ωB97M-V//ωB97X-D3(BJ) predicts that the gas-phase electron-impact dissociative ionization e + TaS₂ → TaS⁺ + S + 2e (remark: not checked against measurements; a ground state's spin is unsure) has a thermochemical threshold energy at 0 K of 12.69 eV.